Calculated properties

We ran GGA-PBEsol on zinc-blende cadmium selenide (F-43m) ((111)-plane biaxial strain: +0.75%) and found that its energy relative to the unstrained cell is 0.666 meV/atom and its mean in-plane stress, positive in tension is 0.634 GPa.
When monoclinic TaZrPt<sub>2</sub>Te<sub>8</sub> (P2/m) is calculated with PET-MAD-S 1.6 (machine-learned potential) (remark: doubtful: it relaxed to a cell whose proportions differ from the given one's by over 8%), the shear modulus (Hill average) is 11.70 GPa, the Young's modulus (Hill average) is 30.97 GPa, the Poisson's ratio (Hill average) is 0.324, the longitudinal speed of sound in a polycrystal is 2.373 km/s, the transverse speed of sound in a polycrystal is 1.212 km/s and the elastic Debye temperature is 131.2 K.